Calculated properties

At the DFT (PBEsol) level, SnSeTe (C2/m) (-1% biaxial strain in the (100) plane) shows a maximum first-shell Te–neighbour separation r_max of 3.267 Å and a relative change in the (100) interplanar spacing of 1.925 %.
At the PET-MAD-S 1.6 (machine-learned potential) level, the calcium molybdenum oxide Ca₂MoO₄ (I4/mmm) shows a V/N of 12.9 A^3/atom.